{"compound": "rhombohedral Ga4P2AsSb", "space_group": "No. 160", "system": "(11-20) surface, 8.1 Å thick", "method": "PBE", "γ_surf [J/m2]": 0.49}
{"compound": "hexagonal Hf3CN2", "space_group": "No. 182", "system": "(10-10) surface, 14.2 Å thick", "method": "PBEsol", "γ_surf [J/m2]": 3.36}
{"compound": "orthorhombic NbVP2", "space_group": "No. 44", "system": "(010) surface, 4.9 Å thick", "method": "PBE", "γ_surf [J/m2]": 2.64}
{"compound": "alpha-GeTe", "space_group": "R3m", "system": "(11-20) surface, 10.6 Å film", "method": "MS2", "remark": "doubtful: it includes the strain energy of another functional's geometry", "γ_surf [J/m2]": 0.39}
{"compound": "norsethite BaMgC2O6", "space_group": "No. 166", "system": "(11-20) surface, 10.1 Å thick", "method": "r2SCAN", "γ_surf [J/m2]": 0.91}
{"compound": "trigonal TaWN2", "space_group": "No. 156", "system": "(11-20) surface, 7.6 Å thick", "method": "PET-OMat-S (machine-learned potential)", "γ_surf [J/m2]": 1.08}
{"compound": "TiGaSb", "space_group": "Fdd2", "system": "(100) surface, 3.9 Å film", "method": "PBEsol", "γ_surf [J/m2]": 1.24}
{"compound": "full-Heusler TiAlRu2", "system": "(110) surface, 4.3 Å thick", "method": "PBE", "remark": "doubtful: it includes the strain energy of another functional's geometry", "γ_surf [J/m2]": 2.31}
{"compound": "tetragonal CoCu2", "space_group": "No. 139", "system": "(100) surface, 4.9 Å thick", "method": "PBE", "γ_surf [J/m2]": 2.16}
{"compound": "β-gallium oxide", "space_group": "No. 12", "system": "(001) surface, 11.3 Å thick", "method": "SevenNet-l3i5 (machine-learned potential)", "γ_surf [J/m2]": 0.98}
{"compound": "trigonal TaNbN", "space_group": "No. 156", "system": "(11-20) surface, 4.7 Å thick", "method": "BLYP", "remark": "doubtful: it includes the strain energy of another functional's geometry", "γ_surf [J/m2]": 2.17}
{"compound": "rhombohedral ordered Cd0.5Zn0.5Te", "space_group": "No. 160", "system": "(11-20) surface, 9.0 Å thick", "method": "PBE", "γ_surf [J/m2]": 0.19}
{"compound": "Al5GaN6", "space_group": "P31m", "system": "(10-10) surface, 9.4 Å film", "method": "PBEsol", "γ_surf [J/m2]": 2.41}
{"compound": "trigonal Ti3CN2", "space_group": "No. 164", "system": "(10-10) surface, 10.5 Å thick", "method": "LDA", "remark": "doubtful: it includes the strain energy of another functional's geometry", "γ_surf [J/m2]": 3.49}
{"compound": "trigonal Pb6S5Se", "space_group": "No. 164", "system": "(10-10) surface, 11.1 Å thick", "method": "PBEsol", "remark": "doubtful: it includes the strain energy of another functional's geometry", "γ_surf [J/m2]": 0.47}
{"compound": "trigonal Sn2GeSeTe2", "space_group": "No. 156", "system": "(11-20) surface, 6.4 Å thick", "method": "TPSS", "remark": "doubtful: it includes the strain energy of another functional's geometry", "γ_surf [J/m2]": 0.31}
{"compound": "monoclinic copper germanium selenide", "space_group": "No. 9", "system": "(010) surface, 17.9 Å thick", "method": "r2SCAN+D3(BJ)-ATM", "remark": "doubtful: it includes the strain energy of another functional's geometry", "γ_surf [J/m2]": 0.54}
{"compound": "MnP-type palladium monosilicide", "system": "(001) surface, 9.3 Å thick", "method": "PBE", "γ_surf [J/m2]": 1.51}
{"compound": "HfZrC2", "space_group": "P4/mmm", "system": "(110) surface, 7.0 Å film", "method": "LDA", "remark": "doubtful: it includes the strain energy of another functional's geometry", "γ_surf [J/m2]": 2.16}
{"compound": "MnP-type NiSi", "space_group": "Pnma", "system": "(001) surface, 14.1 Å film", "method": "RPBE", "remark": "doubtful: it includes the strain energy of another functional's geometry", "γ_surf [J/m2]": 1.75}
{"compound": "MnFe2Co", "space_group": "P4mm", "system": "(110) surface, 7.9 Å film", "method": "PET-OMat-S (machine-learned potential)", "γ_surf [J/m2]": 2.43}
{"compound": "wurtzite AlP", "space_group": "P63mc", "system": "(11-20) surface, 7.7 Å film", "method": "MACE-MPA-0+D3(BJ) (machine-learned potential)", "γ_surf [J/m2]": 1.02}
{"compound": "β-sodium disulfide", "system": "(11-20) surface, 11.3 Å thick", "method": "SevenNet-l3i5 (machine-learned potential)", "γ_surf [J/m2]": 0.36}
{"compound": "monoclinic Si5C3", "space_group": "No. 8", "system": "(010) surface, 8.0 Å thick", "method": "non-SCC DFTB (tight binding)", "remark": "doubtful: the cells may differ in a second way, such as a distortion that only some of them made, so their differences needn't come from the stated change", "γ_surf [J/m2]": 1.07}
{"compound": "trigonal ordered W0.5Mo0.5N", "space_group": "No. 156", "system": "(11-20) surface, 4.4 Å thick", "method": "PBEsol", "remark": "doubtful: it includes the strain energy of another functional's geometry", "γ_surf [J/m2]": 1.66}
{"compound": "trigonal CoRhAl", "space_group": "No. 156", "system": "(11-20) surface, 4.0 Å thick", "method": "revPBE", "remark": "doubtful: it includes the strain energy of another functional's geometry", "γ_surf [J/m2]": 1.73}
{"compound": "monoclinic ordered Sc0.8In0.2N", "space_group": "No. 12", "system": "(100) surface, 9.2 Å thick", "method": "PBEsol", "γ_surf [J/m2]": 3.31}
{"compound": "fcc cobalt", "system": "(111) surface, 18.0 Å thick", "method": "PBEsol", "γ_surf [J/m2]": 2.44, "experimental value": "Co (Fm-3m): mean surface energy = 2.282 J/m² (high temperature, near melting point)"}
{"compound": "orthorhombic Ag2GeS3", "space_group": "No. 36", "system": "(010) surface, 6.9 Å thick", "method": "PBEsol", "γ_surf [J/m2]": 0.24}
{"compound": "orthorhombic IrNi2Au", "space_group": "No. 47", "system": "(110) surface, 8.7 Å thick", "method": "LDA", "remark": "doubtful: it includes the strain energy of another functional's geometry", "γ_surf [J/m2]": 2.43}
{"compound": "orthorhombic ordered Nb0.5Ta0.5", "space_group": "No. 65", "system": "(100) surface, 4.9 Å thick", "method": "PBE", "remark": "doubtful: it includes the strain energy of another functional's geometry", "γ_surf [J/m2]": 2.36}
{"compound": "tetragonal K2PtH4", "space_group": "No. 139", "system": "(100) surface, 8.5 Å thick", "method": "LDA", "remark": "doubtful: it includes the strain energy of another functional's geometry", "γ_surf [J/m2]": 0.34}